{"formula": "Co at the coherent interface of Ir(111) with Ru(0001)", "case": "one solute atom per 0.77 nm², matched at 1:1 surface cells, rotated by 0°, Ru strained by 0.5% and 0.5%", "xc": "r2SCAN", "remark": "this method missed its lab check; an idealized interface, with no sites tried inside the Ru; the conductor would break within itself first", "Rice-Wang change in work of separation per solute atom, solute on the Ir fracture surface (negative if embrittling) [eV]": -0.33, "change in the Griffith work of interfacial separation due to the solute (solute on the Ir fracture surface) [J m-2]": -0.07}